Simulation summary

compound	symmetry	theory	remark	result
KSc(SO₄)₂	R3	DD-r²SCANH	-	calculated bandgap energy 9.5 eV
Ag2AlBS4	Pc	r²SCAN	-	total magnetic moment per atom 0.0 μB/atom
Li₂BaF₄	P4/nbm	r²SCAN	-	ρ_calc 3.69 g/cc; cohesive energy Ec 4.74 eV atom⁻¹
Sr4Sn3VO12	P21/c	r²SCAN+U	the magnetic order is undecided	total magnetic moment per atom 0.1 μB/atom